First-principles data

* calcite LuBO3 (R-3c): PBEsol mean electron mass 0.47 m_e
* tetragonal K3ScF2Cl4 (I4/mmm): PBE (remark: doubtful) mean electron mass 0.64 m_e